Task: estimate the PET-OMat-S (machine-learned potential) result for Ni2GeS4 (space group Fd-3m).
Answer: ΔH$_{f}$ -0.26 eV/atom